{"formula": "Pt2Al3", "sg": "P-3m1", "xc": "HSE12s", "density of electronic states g(E) within roughly 0.2 eV on either side of the Fermi level [states/eV per atom]": 0.156}
{"formula": "Mo2TiTe6", "sg": "C2/m", "xc": "rVV10", "ΔEf [eV per atom]": -0.28}
{"formula": "Ti6ZnSn2", "sg": "P-62m", "xc": "PET-MAD-S 1.6 (machine-learned potential)", "remark": "doubtful: it relaxed to a cell whose proportions differ from the given one's by over 8%", "C44 [GPa]": 81.08, "Poisson's ratio (Voigt–Reuss–Hill average)": 0.348, "polycrystalline longitudinal sound velocity [km s⁻¹]": 5.009, "transverse sound velocity vt of the polycrystalline aggregate [km s⁻¹]": 2.418, "θD^el [K]": 309.2}
{"formula": "MgLuCu3Ag", "sg": "R3m", "xc": "HSE06", "average volume per atom [Å3/atom]": 16.7}